LAK ΔSCF on r2SCAN geometries predicts that the nearest metal to an H on metal at an O vacancy holding one H (charge -1; with two electrons trapped on metals) in amorphous InGaZnO_x (In/Ga/Zn molar ratio 4/2/3) (remark: not checked against measurements; a learned potential made the glass; some sites may ionize in a larger cell; some sites include a lasting rearrangement of the glass; most sites are probably less stable than at charge +1) has a 1σ of the Ga 2p CLS (N = 8 sites with Ga as that atom) of 0.26 eV.